Q: What does HISS give for F interstitial near the amorphous HfO₂/amorphous InGaZn₄O₇ interface (0.4 Å into the amorphous InGaZn4O7 from interface 2, bonded to 2 Hf at charge +1, bonded to 1 Hf at charge -1) (remark: one site in one model; includes a wider rearrangement of the stack; involves a charge at which the stack's own anions bond to each other; the defect moves or rebonds away from this site; its depth differs with its charge; the same calculation in HSE06 missed its lab check)?
A: The (+1/-1) charge transition level above the VBM of amorphous InGaZn₄O₇ is 2.14 eV.